formula, case, method, remark, "log₁₀ of the net reaction rate per surface site (s⁻¹) at 150 °C, side reactions ignored", "log₁₀ of the net reaction rate per surface site (s⁻¹) at 250 °C, side reactions ignored", "log₁₀ of the net reaction rate per surface site (s⁻¹) at 350 °C, side reactions ignored"
bare TiN(100) surface, "reaction Ru(tmm)(CO)3 → Ru(tmm)(CO)2* + CO* (Ru(tmm)(CO)3 = tricarbonyl(trimethylenemethane)ruthenium) at a full inhibitor layer of octylphosphonic acid (bound by OctPO3H2 → PC8H18O3* + ½ H2; 5.0 per nm²), less one molecule per cell,, 10 Pa gas pressure, 1.78 nm² cell", transition-state theory on rev-vdW-DF2//r2SCAN+rVV10, "not checked against measurements; from a constrained structure, not a true saddle; its electronic state is in doubt; the final products' energy is unknown; with estimated vibrations", -41.5, -34.0, -28.9